the gas-phase reaction GaMe2(NiPr2) → GaHMe2 + iPrN=CMe2 by transition-state theory on CCSD(T)//PBE0-D3(BJ) (remark: not checked against measurements) → log10 k∞ (s⁻¹) at 200 °C -2.4, log10 k∞ (s⁻¹) at 300 °C 0.4, log10 k∞ (s⁻¹) at 400 °C 2.4
the gas-phase reaction Sc(OMe)3 → ScH(OMe)2 + HCHO by transition-state theory on PBE0-D3(BJ) (remark: not checked against measurements; the saddle lies below the separated products) → log10 k∞ (s⁻¹) at 200 °C -12.1, log10 k∞ (s⁻¹) at 300 °C -6.8, log10 k∞ (s⁻¹) at 400 °C -3.0